rock-salt SnP (Fm-3m) by PBEsol → D(E) averaged from about 0.2 eV below to about 0.2 eV above E$_F$ 0.324 states/eV per atom, average band velocity magnitude at E$_F$ 13.88 10⁵ m/s
Mo2ReS3Se3, sheet by PBEsol (remark: doubtful: the average over energy may be far from the value at the Fermi level itself, and can even change the other way) → D(E) averaged from about 0.2 eV below to about 0.2 eV above E$_F$ 0.708 states/eV per atom